DFT results

According to r²SCAN, Bi1 Pt2 Sc5 in C2/c, No. 15 has a density of 7.97 g/cc, an energy above the lowest-energy combination of other phases of 38 meV per atom, a cohesive energy of 5.18 eV per atom and a density of states at the Fermi level of 0.74 per eV per atom.

According to r²SCAN, AgNbO4 in P21/c has an enthalpy of formation of -1.6 eV per atom.